First-principles data

formula  system  functional  remark  ICOHP_avg(N–Nb) for introduced N bound to 6 Nb (the highest of them more than 0.6 Å above that N) [eV]  mean ICOBI bond order of N–Nb bonds for an added N atom bound to 6 Nb with at least one of them over 0.6 Å higher than itself
initially clean Nb(110) after adsorption of 19.6 N atoms per nm²  0.92 nm² cell  r²SCAN+rVV10  from a provisional projection  -3.45  0.47